First-principles data

1. In1 O10 V4 (C2/m): r2SCAN highest spin moment of any atom 0.440 μB
2. Eu1 Pb1 S2 (R-3m), biaxially strained by -4.5% in the (0001) plane: PBE highest spin moment of any atom 6.576 μB, strain-induced change in total energy 28.93 meV/atom, mean in-plane stress σ∥ (positive = tensile) -3.940 GPa
3. Ca1 Li2 Mn3 O8 (R-3m): PBE highest spin moment of any atom 2.474 μB
4. Br6 Ce1 La1 (P-6), -2% axial strain in the [11-20] direction: PBE highest spin moment of any atom 0.957 μB, strain-induced change in total energy 1.005 meV/atom, σ (uniaxial, tension positive) -0.449 GPa
5. Al1 Bi2 Fe1 O6 (R3): LDA (remark: not the ground state) highest spin moment of any atom 3.884 μB
6. F10 Fe3 K1 (Pma2): r2SCAN highest spin moment of any atom 4.270 μB
7. cubic CaVO3 (Pm-3m), at 6 GPa: r2SCAN (remark: doubtful) highest spin moment of any atom 0.776 μB
8. Bi4 Ga7 Mn1 O18 (P2): r2SCAN highest spin moment of any atom 3.730 μB
9. Cr1 Mo1 N3 Zr1 (P3m1): HSE06 (remark: not the ground state) highest spin moment of any atom 2.438 μB
10. Cd1 Mn1 O2 (R-3m), under 10 GPa pressure: r2SCAN highest spin moment of any atom 4.488 μB
11. O9 Ru1 Sr3 Ti2 (P4/mmm): HSE06 (remark: doubtful: the run may have ended in a false, metastable or unconverged electronic or spin state) highest spin moment of any atom 0.094 μB
12. rutile NiF2 (P42/mnm): PBEsol+U highest spin moment of any atom 1.750 μB [experiment: ordered moment 2 μB (rutile, for Ni)]
13. Ni2HfTiO6 (R3): mBJ highest spin moment of any atom 1.796 μB
14. Ba1 O6 V3 (R3m): r2SCAN highest spin moment of any atom 1.660 μB
15. vanadium ditelluride, 2D sheet: PBE highest spin moment of any atom 0.928 μB
16. SrPbCrNbO6 (F-43m): HSE06 highest spin moment of any atom 2.829 μB
17. Al3 Co1 Ga1 Gd1 (Pmma): PBE+U highest spin moment of any atom 6.920 μB
18. Cl4 Cr4 O1 S3 (Pmm2): LDA+U highest spin moment of any atom 3.027 μB
19. Mg5Eu6C (R-3c): PBE+U highest spin moment of any atom 6.780 μB
20. NiAs-type manganese selenide: LDA highest spin moment of any atom 3.825 μB
21. Mn1 O8 Sn1 Ta2 (C2/m), spins antiparallel between neighbouring (010) planes: LDA+U highest spin moment of any atom 4.467 μB
22. Fe1 O6 Sc2 Sr2 (P1): r2SCAN highest spin moment of any atom 3.990 μB
23. C4 Fe13 Lu4 (Cmmm): PBE highest spin moment of any atom 2.240 μB
24. Ge1 Ni2 V3 (Fd-3m): PBE highest spin moment of any atom 0.900 μB